Simulation summary

| Crystal | Case | Theory | Closest bonding distance of adsorbate C to surface Cu [angstrom] |
|---|---|---|---|
| CNMe adsorbed on bare Cu(111) | molecular adsorbate, areal density 1.14 nm⁻² | rev-vdW-DF2 | 1.97 |